| Compound | Symmetry | System | Method | Remark | Result |
|---|---|---|---|---|---|
| In2O3 (amorphous) | - | O atom (bonded to 3 In; to 4 In without the defect; 3.60 Å from the defect) at an O vacancy with one H 2.8 Å away (charge -1; as H on metal; the missing O was bonded to 4 In; the metals nearest to the vacant site are In at 1.8 Å, In at 2.1 Å, In at 2.1 Å, In at 2.6 Å and In at 3.7 Å) | r2SCAN meta-GGA | such values missed their lab check; a learned potential made the glass; it may ionize in a larger cell; metals trap two of the electrons, and in HSE06 such forms are almost never as stable as charge +1 | ¹⁷O NMR quadrupolar coupling parameter C_Q 5.18 MHz; electric field gradient asymmetry parameter 0.56 |
| CH2CHNH2 adsorbed on Al-terminated NiAl(100) | - | - | detailed balance with unit sticking on RPBE//rev-vdW-DF2 | the same calculation in rev-vdW-DF2 missed its lab check on binding energies | desorption rate constant at 200 °C, log10(k/s⁻¹) 0.6; desorption rate constant at 300 °C, log10(k/s⁻¹) 3.7; desorption rate constant at 400 °C, log10(k/s⁻¹) 5.9 |
| aqueous cleavage of the Si-O bond of Si(CH3)(OH)2-OH (a cluster model of a low-k organosilicate) by OH⁻ | - | 3 further explicit waters, etchant at 1 mol/L, associative path | ωB97M-V/SMD//B3LYP-D4 | this method missed its lab check; the change with temperature is unreliable | maximum Gibbs energy rise from the reactants or any minimum to a later transition state at 80 °C 59.9 kJ mol⁻¹; lg(k/s⁻¹) per bond from Eyring theory at 80 °C and c(etchant) = 1 mol/L 4.0 |
| nitrogen substituting for oxygen near the interface of amorphous HfO2 on amorphous In3GaZn2O8 | - | 0.5 Å into the amorphous HfO2 from interface 1, at a site bonded to 2 Hf + 1 In + 1 Zn | HISS | one site in one model; a metastable level in HSE06; includes a wider rearrangement of the stack; the same calculation in HSE06 missed its lab check | (+1/0) charge transition level above the VBM of amorphous In3GaZn2O8 2.27 eV |
| the reaction Ru(C6H6)(chd)* → Ru(chd)* + C6H6* on Al-terminated RuAl(100) precovered with 1.9 CH3CH(CH2)CH3 per nm² | - | 1.61 nm² cell, chd: 1,3-cyclohexadiene | RPBE//rev-vdW-DF2 | only an estimate, as no saddle converged; it binds differently on the clean surface; the clean surface's value is doubtful | ΔE_TS relative to the clean surface (gas-phase reference for both) 0.44 eV |
| Mo | Im-3m | Si-Cl pair (Si on Mo's site and Cl on Mo's site), 108-site supercell, 3.01 Å apart, on lattice sites 3.15 Å apart, sharing 4 host neighbours | RPBE on rescaled r²SCAN geometries | the same calculation in r2SCAN missed its lab check on indium's pairs in Cu and Ag; may not be converged with the k-mesh | binding energy E_b (positive values indicate an attractive interaction) -0.031 eV |
| MoSi2 | I4/mmm | vacancy-assisted Be migration, on Si's site, paired with a vacancy of Si, rich limits set by the pure elements or spontaneous vacancies, ignoring other compounds | r2SCAN meta-GGA | this method missed its lab check; may not be converged with the cell's size; diffusion in real samples may be far faster | Mo-rich activation energy for diffusion via equilibrium vacancies 2.80 eV; Si-rich activation energy for diffusion via equilibrium vacancies 3.50 eV |
| intermediate in the gas-phase ligand-exchange reaction Co(CH2CHCH2)(CO)3 + BCl3 → CoCl(CO)3 + BCl2CH2CHCH2 | - | singlet, with both the old and the new bonds | PW6B95-D3(BJ)//ωB97X-D3(BJ) | not checked against measurements | relative enthalpy at 298 K (vs. separated reactants) -15.3 kJ mol⁻¹ |
| a-InGaO (In:Ga = 2:1) | - | O atom (bonded to 3 In and 1 Ga; 3.67 Å from the defect) at two interstitial H from a split H2 (charge 0; as one H on metal and a hydroxyl; the metals nearest to either H are In at 1.7 Å, Ga at 2.5 Å, In at 2.7 Å, In at 2.8 Å and In at 3.0 Å) | r2SCAN meta-GGA | such values missed their lab check; a learned potential made the glass | ¹⁷O NMR quadrupolar coupling parameter C_Q 2.03 MHz; electric field gradient asymmetry parameter 0.78 |
| α-GaN | - | pair made of As substituting for N and Mn substituting for Ga (AsN–MnGa), charge +2, spin 1, about C3v symmetry, nucleus: Mn with 3 N at 1.80 to 1.81 Å and 1 As at 2.23 Å, part of the defect and with the most spin | DD-PBE0 on HSE06 geometries | - | spin density integrated over the atom's Voronoi cell 2.281 electrons |
| 4H-SiC | P63mc | Pd substituting for Si (PdSi), 4H polytype, hexagonal (h) Si site, charge +2, no free-carrier scattering, 1e20 defects/cm³, averaged over directions | HSE06 (partly with r²SCAN force constants) + T-matrix and Boltzmann transport | the same calculation in r2SCAN missed its lab check on dopants that give free carriers; the defect's scattering is probably a little low; from a small supercell, whose images affect the defect strongly | lattice thermal conductivity at room temperature with defect scattering from force-constant changes only 280 W/m-K |
| product complex of the gas-phase ligand exchange Hf(N(CH3)2)3Cp + Al(CH3)3 → Hf(N(CH3)2)2(CH3)Cp + Al(N(CH3)2)(CH3)2 | - | singlet | ωB97X-D3(BJ) | - | entropy difference ΔS vs. free reactants (298 K, 1 bar) -257.3 J/(mol K); r_N–Al (extra reactant–reactant bond) 1.93 Å; MBO of the extra N–Al bond between the two reactants 0.60; overall charge on the first reactant's atoms by Hirshfeld (stockholder) partitioning 0.31 e |
| W/o-Hf0.5Zr0.5O2/W stack in short circuit ((001)-oriented Pca2_1 film, (110)-oriented metal) | - | 8 cation planes thick, ordered alloy, bcc W strained to fit the film, abrupt single-domain model, polarization counted from cubic fluorite, with 1/2 F added for each outermost cation at its top interface, polarized toward the top interface | TASK on r²SCAN+rVV10 geometries | not checked against measurements | E_⊥ in the film (normal to the film plane, negative if opposing P) 3.5 MV/cm |
| free-OH-terminated a-SiO2, reconstructed, then dosed with HCl at 2.8 nm⁻² | - | recoil ejection of HCl from the surface, kick along the outward normal to the group HCl as a whole, which has no covalent bonds to the surface and whose Cl lies 1.35 Å below the highest atom, 1.45 nm² cell at 0 K | r²SCAN+rVV10 on r²SCAN geometries | not checked against measurements; a learned potential made the glass | ΔE for removal of neutral HCl to infinity (all atoms frozen) 0.85 eV |
| Ti5Si3 | P63/mcm | N migration by the interstitial mechanism, in the fastest direction, along [001], under 1 bar of N2, as if the solution stayed dilute and no compound formed | RPBE + harmonic transition-state theory on rescaled r²SCAN geometries and vibrations | not checked against measurements; beyond the dilute limit, so only a formal value | log10 P (permeability in atoms/m/s, T = 100 °C) 21.3; log10 P (permeability in atoms/m/s, T = 400 °C) 19.5; log10 P (permeability in atoms/m/s, T = 800 °C) 18.8 |
| amorphous In-Ga-Zn-O (In:Ga:Zn = 4:1:1) | - | In atom (bonded to 6 O; 3.62 Å from the defect) at interstitial H (charge -1; as H on metal; nearest metals In at 1.8 Å, In at 3.1 Å, In at 3.4 Å, In at 3.5 Å and In at 3.5 Å) | HSE06 on r²SCAN geometries | such values missed their lab check, which had only other elements; a learned potential made the glass; usually not the lowest form at this charge | ¹¹⁵In NMR quadrupolar coupling parameter C_Q -199 MHz |